DFT results

Crystal & Symmetry & Case & Functional & Remark & Result \\
\hline
PtF$_{6}$ + (CH$_{3}$)$_{3}$CNH$_{2}$ reaction PtF$_{6}$(g) + 3 (CH$_{3}$)$_{3}$CNH$_{2}$(g) → Pt(s) + 3 CH$_{3}$C(CH$_{2}$)NH$_{2}$(g) + 3/2 C$_{2}$H$_{4}$(g) + 6 HF(g) & - & - & ωB97M-V with measured sublimation enthalpies & this method missed its lab check & reaction enthalpy at 298 K -6.10 eV \\
BN & F-43m & Mg on B's site, charge 0, spin 1/2, about C3v symmetry, nucleus: B with 4 N at 1.50 to 1.59 Å, 3.23 Å from the atom with the most spin, mean of 6 alike & PBEsol on HSE06 geometries & the sign means little, as η is near 1 & quadrupole coupling eQVzz/h of ¹¹B -0.56 MHz \\
solid Tm(C17H29)2(BH4) (C17H29 has SMILES CC(C)(C)c1cc(C(C)(C)C)[c-](C(C)(C)C)c1) & - & molecular crystal, space group C2/c, 2 formula units per primitive cell & rev-vdW-DF2 & - & mean Tm-C bond length 2.644 Å; mean Tm-B bond length 2.613 Å; shortest intermolecular H-H contact 2.04 Å; shortest intermolecular B-H contact 2.84 Å; shortest intermolecular C-H contact 2.95 Å \\
MoP & No. 187 & Mn diffusing interstitially & r2SCAN & not checked against measurements & migration barrier (along [001]) 1.15 eV; migration barrier (in all three dimensions) 2.11 eV; solution energy at the highest saddle (against bulk Mn) 5.25 eV \\